DFT results

* Na2Cd2TeO6 (C2/m): DD-r²SCANH with spin-orbit coupling excess of the smallest direct bandgap over the fundamental bandgap at the DD-r2SCANH level 0.09 eV
* Pb2(BO3)I (P321): DD-r²SCANH with spin-orbit coupling excess of the smallest direct bandgap over the fundamental bandgap at the DD-r2SCANH level 0.17 eV
* NaSnP (R3m): DD-r²SCANH with spin-orbit coupling excess of the smallest direct bandgap over the fundamental bandgap at the DD-r2SCANH level 1.01 eV
* ScGaO3 (R3m): DD-r²SCANH with spin-orbit coupling excess of the smallest direct bandgap over the fundamental bandgap at the DD-r2SCANH level 0.00 eV
* defect chalcopyrite HgAl2Te4: DD-r²SCANH with spin-orbit coupling excess of the smallest direct bandgap over the fundamental bandgap at the DD-r2SCANH level 0.04 eV
* CaAlSiH (P3m1): DD-r²SCANH excess of the smallest direct bandgap over the fundamental bandgap at the DD-r2SCANH level 0.81 eV
* Tl4BSe2SCl (Cm): DD-r²SCANH with spin-orbit coupling excess of the smallest direct bandgap over the fundamental bandgap at the DD-r2SCANH level 0.29 eV
* trirutile ZnTa2O6: DD-r²SCANH with spin-orbit coupling excess of the smallest direct bandgap over the fundamental bandgap at the DD-r2SCANH level 0.00 eV
* LiBrF2 (C2/m): DD-r²SCANH with spin-orbit coupling excess of the smallest direct bandgap over the fundamental bandgap at the DD-r2SCANH level 0.14 eV
* Mg2GaTe2I3 (P3m1): DD-r²SCANH with spin-orbit coupling excess of the smallest direct bandgap over the fundamental bandgap at the DD-r2SCANH level 0.00 eV
* Na2PdC2 (P-3m1): DD-r²SCANH with spin-orbit coupling excess of the smallest direct bandgap over the fundamental bandgap at the DD-r2SCANH level 0.12 eV
* Na2SrSnSe4 (Fmm2): DD-r²SCANH with spin-orbit coupling excess of the smallest direct bandgap over the fundamental bandgap at the DD-r2SCANH level 0.25 eV